Simulation summary

clean Ru(0001), reaction Ru(dmbd)(CO)3 → Ru(dmbd)(CO)2* + CO* (Ru(dmbd)(CO)3 = tricarbonyl(2,3-dimethylbutadiene)ruthenium) at a full inhibitor layer of acetic acid (bound by AcOH → C2H3O2* + ½ H2; 7.6 per nm²), lateral cell area 1.57 nm², under 10 Pa of gas by transition-state theory on optB88-vdW//r²SCAN+rVV10 (remark: not checked against measurements; a surface atom is drawn up, over an unknown barrier; from a constrained structure, not a true saddle; other bonds change too; the final products' energy is unknown; the inhibitors move aside, over an unknown barrier; the top may be a constrained point on the way into the layer; with estimated vibrations) → log10 of the net rate per site in s⁻¹, ignoring competing reactions (150 °C) -57.9, log10 of the net rate per site in s⁻¹, ignoring competing reactions (250 °C) -47.4, log10 of the net rate per site in s⁻¹, ignoring competing reactions (350 °C) -40.2
amorphous SiO$_2$ with 4.1 OH per 100 Å² of surface, reaction [C4H7O2]* + Ru(EtCp)2 → EtCp* + [C4H7O2]Ru(EtCp) (Ru(EtCp)2 = bis(ethylcyclopentadienyl)ruthenium) at a full inhibitor layer of butanoic acid (bound by nPrCOOH + OH* → C4H7O2* + H2O; 3.4 per nm²), less one molecule per cell,, lateral cell area 1.45 nm², under 10 Pa of gas by transition-state theory on ωB97M-V//r²SCAN+rVV10 (remark: not checked against measurements; from a constrained structure, not a true saddle; one patch of a glass that a learned potential made; the slab has a lower form; with estimated vibrations) → log10 of the net rate per site in s⁻¹, ignoring competing reactions (150 °C) -42.0, log10 of the net rate per site in s⁻¹, ignoring competing reactions (250 °C) -34.6, log10 of the net rate per site in s⁻¹, ignoring competing reactions (350 °C) -29.6
bare Cu(111), reaction Ru(EtCp)2 → C14H17Ru* + H* (by C-H scission; Ru(EtCp)2 = bis(ethylcyclopentadienyl)ruthenium) at a full inhibitor layer of iodoethane (bound by EtI → C2H5* + I*; 2.7 per nm²), 1.48 nm² cell, gas at 10 Pa by transition-state theory on rev-vdW-DF2//r²SCAN+rVV10 (remark: not checked against measurements; assumes that the H is carried off; with estimated vibrations) → log10 of the net rate per site in s⁻¹, ignoring competing reactions (150 °C) -14.0, log10 of the net rate per site in s⁻¹, ignoring competing reactions (250 °C) -11.5, log10 of the net rate per site in s⁻¹, ignoring competing reactions (350 °C) -9.7
Cu$_2$O(100) surface bearing 5.6 bridging OH groups per nm², representing the native oxide of copper, reaction O-H* + CoCp2 → O-Co(C5H5)* + CpH (CoCp2 = bis(cyclopentadienyl)cobalt), lateral cell area 1.43 nm², under 10 Pa of gas by transition-state theory on rev-vdW-DF2//r²SCAN+rVV10 (remark: this method missed its lab check on sticking probabilities; a spin crossing wasn't calculated; its electronic state is in doubt) → log10 of the net rate per site in s⁻¹, ignoring competing reactions (150 °C) -9.1, log10 of the net rate per site in s⁻¹, ignoring competing reactions (250 °C) -7.6, log10 of the net rate per site in s⁻¹, ignoring competing reactions (350 °C) -6.6, log10 of the net rate per site in s⁻¹, ignoring competing reactions (450 °C) -5.8
bare TiN(100), reaction Ru(dmbd)(CO)3 → Ru(dmbd)(CO)2* + CO* (Ru(dmbd)(CO)3 = tricarbonyl(2,3-dimethylbutadiene)ruthenium) at a full inhibitor layer of butanal (bound by butanal → C4H7O* + ½ H2; 5.6 per nm²), 1.78 nm² cell, gas at 10 Pa by transition-state theory on r²SCAN+rVV10 (remark: not checked against measurements; a higher saddle may lie on the way; from a constrained structure, not a true saddle; the inhibitors move aside, over an unknown barrier; the product can fall back, so it assumes a further step that takes 1 s; the true top may be higher; with estimated vibrations) → log10 of the net rate per site in s⁻¹, ignoring competing reactions (150 °C) -39.3, log10 of the net rate per site in s⁻¹, ignoring competing reactions (250 °C) -34.9, log10 of the net rate per site in s⁻¹, ignoring competing reactions (350 °C) -31.9
clean TiC (100) facet, reaction HfCl4 → HfCl3* + Cl*, lateral cell area 1.21 nm², under 10 Pa of gas by transition-state theory on r²SCAN+rVV10 (remark: this method missed its lab check on sticking probabilities; the product can fall back, so it assumes a further step that takes 1 s) → log10 of the net rate per site in s⁻¹, ignoring competing reactions (150 °C) -17.7, log10 of the net rate per site in s⁻¹, ignoring competing reactions (250 °C) -14.1, log10 of the net rate per site in s⁻¹, ignoring competing reactions (350 °C) -11.6, log10 of the net rate per site in s⁻¹, ignoring competing reactions (450 °C) -9.8
amorphous HfO2 with 6.7 OH per nm², reaction O-H* + HfCpCl3 → O-HfCl3* + CpH (HfCpCl3 = trichloro(cyclopentadienyl)hafnium) at a full inhibitor layer of bis(dimethylamino)dimethylsilane (bound by SiMe2(NMe2)2 + H* → SiC4H12N* + C2H7N; 1.7 per nm²), less one molecule per cell,, 1.19 nm² cell, gas at 10 Pa by transition-state theory on ωB97M-V//r²SCAN+rVV10 (remark: not checked against measurements; a higher saddle may lie on the way; an unconfirmed saddle; includes a rearrangement of the surface; one patch of a glass that a learned potential made; other bonds change too; with estimated vibrations) → log10 of the net rate per site in s⁻¹, ignoring competing reactions (150 °C) 4.1, log10 of the net rate per site in s⁻¹, ignoring competing reactions (250 °C) 4.1, log10 of the net rate per site in s⁻¹, ignoring competing reactions (350 °C) 4.0
amorphous TiO$_2$ with 4.1 OH per 100 Å² of surface, reaction [C2H3O2]* + Ru(tmm)(CO)3 → [C2H3O2]Ru(tmm)(CO)2* + CO (Ru(tmm)(CO)3 = tricarbonyl(trimethylenemethane)ruthenium) at a full inhibitor layer of acetic acid (bound by AcOH + OH* → C2H3O2* + H2O; 4.1 per nm²), less one molecule per cell,, lateral cell area 1.46 nm², under 10 Pa of gas by transition-state theory on ωB97M-V//r²SCAN+rVV10 (remark: not checked against measurements; an unconfirmed saddle; its electronic state is in doubt; one patch of a glass that a learned potential made; with estimated vibrations) → log10 of the net rate per site in s⁻¹, ignoring competing reactions (150 °C) -13.6, log10 of the net rate per site in s⁻¹, ignoring competing reactions (250 °C) -11.3, log10 of the net rate per site in s⁻¹, ignoring competing reactions (350 °C) -9.6
amorphous Si$_3$N$_4$ film surface with NH$_2$ and NH site densities of 4.3 and 4.3 nm⁻², respectively, reaction [C5HF6O2]* + Mo(CO)6 → [C5HF6O2]Mo(CO)5* + CO at a full inhibitor layer of hexafluoroacetylacetone (enol) (bound by Hhfac + NH2* → C5HO2F6* + NH3; 1.7 per nm²), less one molecule per cell,, lateral cell area 1.16 nm², under 10 Pa of gas by transition-state theory on ωB97M-V//r²SCAN+rVV10 (remark: not checked against measurements; its edge-sharing tetrahedra may be unusually reactive; one patch of a glass that a learned potential made; the slab has a lower form; with estimated vibrations) → log10 of the net rate per site in s⁻¹, ignoring competing reactions (150 °C) -8.4, log10 of the net rate per site in s⁻¹, ignoring competing reactions (250 °C) -6.7, log10 of the net rate per site in s⁻¹, ignoring competing reactions (350 °C) -5.6
clean W(110), reaction Mo(MeCp)(CO)2(NO) → Mo(MeCp)(CO)(NO)* + CO* (Mo(MeCp)(CO)2(NO) = dicarbonyl(methylcyclopentadienyl)(nitrosyl)molybdenum) at a full inhibitor layer of acetylacetone (enol) (bound by Hacac → C5H7O2* + ½ H2; 2.7 per nm²), lateral cell area 1.48 nm², under 10 Pa of gas by transition-state theory on rev-vdW-DF2//r²SCAN+rVV10 (remark: not checked against measurements; from a constrained structure, not a true saddle; the final products' energy is unknown; the top may be a constrained point on the way into the layer; with estimated vibrations) → log10 of the net rate per site in s⁻¹, ignoring competing reactions (150 °C) -28.4, log10 of the net rate per site in s⁻¹, ignoring competing reactions (250 °C) -24.0, log10 of the net rate per site in s⁻¹, ignoring competing reactions (350 °C) -20.9
hydroxylated monoclinic ZrO$_2$ ($\bar{1}$11) surface with a bridging OH density of 4.5 nm⁻², reaction [C6H6N]* + Ru(EtCp)2 → EtCp* + [C6H6N]Ru(EtCp)* (Ru(EtCp)2 = bis(ethylcyclopentadienyl)ruthenium) at a full inhibitor layer of aniline (bound by aniline + OH* → C6H6N* + H2O; 2.3 per nm²), lateral cell area 1.33 nm², under 10 Pa of gas by transition-state theory on HSE06-D3(BJ)//r²SCAN+rVV10 (remark: not checked against measurements; from a constrained structure, not a true saddle; the product can fall back, so it assumes a further step that takes 1 s; with estimated vibrations) → log10 of the net rate per site in s⁻¹, ignoring competing reactions (150 °C) -24.8, log10 of the net rate per site in s⁻¹, ignoring competing reactions (250 °C) -22.9, log10 of the net rate per site in s⁻¹, ignoring competing reactions (350 °C) -21.6
amorphous Al$_2$O$_3$ with 7.2 OH per 100 Å² of surface, reaction [C6H6N]* + W(CO)6 → [C6H6N]W(CO)5* + CO at a full inhibitor layer of aniline (bound by aniline + OH* → C6H6N* + H2O; 4.5 per nm²), less one molecule per cell,, lateral cell area 1.11 nm², under 10 Pa of gas by transition-state theory on optB88-vdW//r²SCAN+rVV10 (remark: not checked against measurements; one patch of a glass that a learned potential made; the slab has a lower form; with estimated vibrations) → log10 of the net rate per site in s⁻¹, ignoring competing reactions (150 °C) -15.7, log10 of the net rate per site in s⁻¹, ignoring competing reactions (250 °C) -12.8, log10 of the net rate per site in s⁻¹, ignoring competing reactions (350 °C) -10.9
Si(100)-(2×1):Cl with one Cl per dimer atom, reaction Cl* + PH2(tBu) → PH(tBu)* + HCl (PH2(tBu) = (tert-butyl)phosphine), lateral cell area 1.18 nm², under 10 Pa of gas by transition-state theory on HSE06-D3(BJ)//r²SCAN+rVV10 (remark: r2SCAN+rVV10 missed its lab check on sticking probabilities; a higher saddle may lie on the way; the saddle may be that of another motion) → log10 of the net rate per site in s⁻¹, ignoring competing reactions (150 °C) -10.0, log10 of the net rate per site in s⁻¹, ignoring competing reactions (250 °C) -8.4, log10 of the net rate per site in s⁻¹, ignoring competing reactions (350 °C) -7.2, log10 of the net rate per site in s⁻¹, ignoring competing reactions (450 °C) -6.4
bare Mo(110), reaction Mo(cht)(CO)3 → Mo(cht)(CO)2* + CO* (Mo(cht)(CO)3 = tricarbonyl(cycloheptatriene)molybdenum) at a full inhibitor layer of butanal (bound by butanal → C4H7O* + ½ H2; 5.9 per nm²), 1.54 nm² cell, gas at 10 Pa by transition-state theory on rev-vdW-DF2//r²SCAN+rVV10 (remark: not checked against measurements; from a constrained structure, not a true saddle; the final products' energy is unknown; with estimated vibrations) → log10 of the net rate per site in s⁻¹, ignoring competing reactions (150 °C) -56.8, log10 of the net rate per site in s⁻¹, ignoring competing reactions (250 °C) -46.8, log10 of the net rate per site in s⁻¹, ignoring competing reactions (350 °C) -39.9